First-principles data

Calculations on ZrN-gated HfO2/SiO2 (t_HfO2 = 2.3 nm, t_SiO2 = 0.7 nm, Ti ×1 and Zr ×1 in cap plane, V_O ×3 in O plane, vacancy ×4 in contact plane, O ×3 in 2nd plane) with Tsu-Esaki tunnelling with the PBEsol/HSE06 barrier and PBEsol band mass yield a log₁₀(J_gate) of -3.86 A/cm².